First-principles data

HSE06 on r2SCAN+rVV10 geometries predicts that a free-standing (011) film of 8 cation layers cut from polar orthorhombic (Pca21) ZrO2 (polar axis c, with 1 × (O replaced by N on the positive face and H⁺ added on the negative face) per 38 Å² cell) (remark: not checked against measurements; sensitive to the arrangement of H; the k-mesh can miss a band edge) has an electron affinity of the P+ face measured from the bulk EC of 1.50 eV and an Eea relative to the bulk conduction-band edge (negatively polarised face) of 1.23 eV.

one-shot HSE06 on r2SCAN+rVV10 orbitals and geometries gives a free-standing β-Ga2O3 (001) slab (C2/m phase) with 3 cation layers (indexed on a 12.2 × 3.0 × 5.8 Å cell, bare) (remark: not checked against measurements; it may have no barrier to the lower form; only metastable; the k-mesh can miss a band edge) a bulk-referenced EA on the higher-vacuum-level side of the slab of 5.03 eV and a χ (bulk CBM, lower-E_vac side) of 4.93 eV.

one-shot HSE06 on r2SCAN+rVV10 orbitals and geometries predicts that a free-standing (001) film of 4 cation layers cut from α-PbO2-type (Pbcn) TiO2 (indexed on a 4.5 × 5.5 × 4.9 Å cell, bare) (remark: not checked against measurements; one-shot gaps come out too wide in this compound; the k-mesh can miss a band edge) has an average electron affinity (EA) of the top and bottom surfaces of 3.46 eV and a computed band-gap energy (counting any surface states) of 4.54 eV.

HSE06 on r2SCAN+rVV10 geometries gives an m-Hf0.5Zr0.5O2 (110) slab in vacuum (P21/c, 8 cation layers) (Hf and Zr in alternate planes, bare) (remark: not checked against measurements; the k-mesh can miss a band edge) a bulk-referenced EA on the higher-vacuum-level side of the slab of 1.39 eV and a χ (bulk CBM, lower-E_vac side) of 1.37 eV.